Simulation summary

We ran ωB97M-V//PBE0-D3(BJ) on the gas-phase reaction ScEt3 → ScHEt2 + C2H4 (remark: not checked against measurements; the saddle lies below the separated products) and found that its activation enthalpy at 298 K (one step) is 75.8 kJ/mol, its Gibbs energy of activation at 298 K and 1 bar (one step) is 83 kJ/mol, its Gibbs energy of activation at 500 K and 1 bar (one step) is 86 kJ/mol and its Gibbs energy of activation at 700 K and 1 bar (one step) is 89 kJ/mol.
We ran r2SCAN on an In atom (neighbours O at 2.03, 2.05, 2.09, 2.18 and 2.30 Å; nearest metal In at 3.13 Å; 3.71 Å from the defect) at an O vacancy (charge +1; the missing O was bonded to 1 In and 2 Zn; nearest metals Zn at 1.8 Å, In at 2.1 Å, Zn at 2.5 Å, In at 3.5 Å and In at 3.5 Å) in amorphous oxide of In and Zn in the atomic ratio 2:1 (remark: a learned potential made the glass; this form is never the stable one in HSE06) and found that its net s spin on the atom (in its PAW sphere) is -0.001 electrons, its net p spin on the atom (in its PAW sphere) is -0.001 electrons and its net d spin on the atom (in its PAW sphere) is 0.000 electrons.
When Si–N bond cleavage by OH⁻ at Si(OH)2-NH in the Si(OH)2NH(SiH2NH)2 ring (silicon nitride cluster model) in aqueous solution (associative pathway, 3 additional explicit waters, etchant concentration 1 mol/L) is calculated with r²SCAN-D4/SMD//B3LYP-D4 (remark: this method missed its lab check), the Gibbs energy of the reactant complex relative to the separated reactants (25 °C) is -5.2 kJ/mol, the Gibbs energy of the first transition state relative to the separated reactants (Si-O forms, 25 °C) is 44.2 kJ/mol, the Gibbs energy of the intermediate relative to the separated reactants (adduct, 25 °C) is 30.2 kJ/mol, the Gibbs energy of the second transition state relative to the separated reactants (Si-N breaks and 2 H transfers, 25 °C) is 43.6 kJ/mol and the Gibbs energy of the product complex relative to the separated reactants (25 °C) is -53.2 kJ/mol.
When the gas-phase reaction InCl2(NHEt) → InCl2(NH2) + C2H4 is calculated with CCSD(T)//PBE0-D3(BJ) (remark: not checked against measurements), the reaction enthalpy at 298 K is 62.5 kJ/mol.
When an O atom (neighbours Ga at 1.80 Å (which has 4 O), In at 2.09 Å (5 O), In at 2.23 Å (6 O); 2.73 Å from the defect) at an O vacancy holding two H (charge 0; as two H on metals; the missing O was bonded to 2 In and 1 Zn; nearest metals In at 2.0 Å, Zn at 2.1 Å, In at 2.1 Å, Zn at 3.6 Å and Zn at 3.6 Å) in low-density amorphous InGaZnO4 (5.53 g/cm³) is calculated with r²SCAN ΔSCF (remark: not checked against measurements; a learned potential made the glass), the core-level O 1s binding-energy shift (relative to its element's mean in the defect-free film) is -0.27 eV.
We ran a mean-field microkinetic model on r²SCAN+rVV10//rev-vdW-DF2 (worse than guessing on published processes) on thermal ALD of PtSi on Si-terminated PtSi(011) (axes b < a < c) from Pt(CH2CHCH2)2, then SiH2Cl2 (doses: 10 Pa for 2 s then 100 Pa for 10 s, with 5 s purges) (remark: this model missed its lab check; growth from the precursor alone may be false; the model has no sink for the precursor's carbon, so any that stays limits growth; saturation is unsure, as dense layers rebuild the surface; no growth of PtSi, with solid C favoured; that may be false, as this functional puts deposition too far uphill; not yet steady) and found that its net Pt growth per cycle (300 °C) is 0.00 atoms/nm², its net Si growth per cycle (300 °C) is 0.00 atoms/nm², its net Pt growth per cycle (400 °C) is 0.025 atoms/nm² and its net Si growth per cycle (400 °C) is 0.011 atoms/nm².
We ran HSE06-D3//r²SCAN+rVV10 on bis(1-dimethylamino-2-propoxo)nickel adsorbed on α-cristobalite SiO2(101) with 4.9 single silanols per nm² (molecular adsorption, coverage 0.61 nm⁻²) (remark: the same calculation in r2SCAN+rVV10 missed its lab check) and found that its adsorption energy (negative if bound) is -1.86 eV.
When an O atom (bonded to 2 In and 1 Zn; 3.27 Å from the defect) at interstitial H (charge -1; as a hydroxyl; nearest metals Zn at 2.2 Å, In at 2.4 Å, Zn at 2.5 Å, In at 2.6 Å and Zn at 2.6 Å) in amorphous oxide of In and Zn in the atomic ratio 1:3 is calculated with LAK on r²SCAN geometries (remark: such values missed their lab check; a learned potential made the glass; it may ionize in a larger cell; metals trap two of the electrons, and in HSE06 such forms are almost never as stable as charge +1; includes a lasting rearrangement of the glass), the quadrupole coupling C_Q of ¹⁷O is 4.94 MHz.
We ran scalar-relativistic r²SCAN on a single gas-phase pair of neutral O and Ar atoms (lowest electronic state identified) and found that its highest occupied orbital energy (0.8 Å apart) is -4.71 eV, its highest occupied orbital energy (0.9 Å apart) is -5.04 eV, its highest occupied orbital energy (1 Å apart) is -5.48 eV, its highest occupied orbital energy (1.1 Å apart) is -5.88 eV, its highest occupied orbital energy (1.2 Å apart) is -6.17 eV and its highest occupied orbital energy (1.3 Å apart) is -6.36 eV.
When Re migration by the vacancy mechanism in hcp Ru (P63/mmc) (path: the lowest for long-range travel, on Ru's site, paired with a vacancy of Ru) is calculated with RPBE, the migration barrier is 2.22 eV.
We ran r2SCAN on (111) cleavage of SiC (F-43m) (cleaved between atomic layers 1.89 Å apart, one surface Si-terminated and the other C-terminated) (remark: may depend on the slab's thickness) and found that its largest atomic magnetic moment (rigidly separated, far apart) is 0.45 μB.
When the reaction C3H8(g) → CH(CH3)2* + H* (dissociative adsorption; CH(CH3)2 goes to the Al rest atom and H to the Al adatom) at an adatom and the nearest rest atom (bare Al and bare Al) on clean Al-adatom AlN(0001)-(2×2) surface (lateral cell area of 1.00 nm²) is calculated with transition-state theory on RPBE//r²SCAN+rVV10 (remark: r2SCAN+rVV10 missed its lab check on barriers), the log10 of the rate of crossing the barrier in s⁻¹ (from the gas at 1 Torr, per free site, 1100 °C) is -3.9, the log10 of the rate of crossing the barrier in s⁻¹ (from the gas at 1 Torr, per free site, 1350 °C) is -2.9 and the log10 of the rate of crossing the barrier in s⁻¹ (from the gas at 1 Torr, per free site, 1600 °C) is -2.1.
We ran rev-vdW-DF2 on r²SCAN+rVV10 geometries on the reaction Si-O + HCl → Si-Cl + H-O of one molecule with one Si-O bond in carbon-doped oxide (SiCOH) with one CH3 per Si (amorphous Si22C22O33H66 model) (at one 1.64 Å bond picked for a low transition state, with the attacked Si bonded to O at 1.62, O at 1.64, O at 1.65 and C at 1.84 Å, and the leaving O to 2 Si at an angle of 127° to the bond) (remark: not checked against measurements; the glass is a bond-switching model) and found that its energy of the molecule beside the bond before it reacts (relative to the free gas and the empty glass) is -0.49 eV.
We ran transition-state theory on HSE06-D3(BJ)//r²SCAN+rVV10 on the reaction hexyne → C6H9* + H* (by C-H scission; hexyne = 3-hexyne) on a-WO3 surface (4.1 OH nm⁻²) representing the native oxide of tungsten (lateral cell area 1.46 nm², under 10 Pa of gas) (remark: r2SCAN+rVV10 missed its lab check on sticking probabilities; a by-product's leaving isn't counted; a lower path may exist; a spin crossing wasn't calculated; its electronic state is in doubt; one patch of a glass that a learned potential made; the product can fall back, so it assumes a further step that takes 1 s; with estimated vibrations) and found that its log10 of the net rate per site in s⁻¹, ignoring competing reactions (150 °C) is -19.8, its log10 of the net rate per site in s⁻¹, ignoring competing reactions (250 °C) is -18.8, its log10 of the net rate per site in s⁻¹, ignoring competing reactions (350 °C) is -18.2 and its log10 of the net rate per site in s⁻¹, ignoring competing reactions (450 °C) is -17.7.
We ran PBEsol on wurtzite Ga0.75Sc0.25N with Y on 8.33% of the cation sites (stress-free, one quasi-random Ga32Sc12Y4N48 cell) (remark: the same calculation in r2SCAN+rVV10 missed its lab check) and found that its optical permittivity perpendicular to c is 6.34 and its optical permittivity along c is 6.51.
When one Ne atom in organosilicate glass (SiCOH) with one methyl group to three Si (modelled as Si30C10O55H30) (at one cell's bottleneck, in a ring of 13 Si and 13 O atoms, centred 1.55 Å from the nearest atom of the undisturbed glass, closest contact Ne to H 2.25 Å) is calculated with r²SCAN on r²SCAN+rVV10 geometries (remark: not checked against measurements; the glass is a bond-switching model), the barrier to permeation (highest point of the easiest path through the glass, relative to the free gas) is 0.24 eV and the barrier to diffusion (highest point of the easiest path through the glass, relative to the lowest site) is 0.30 eV.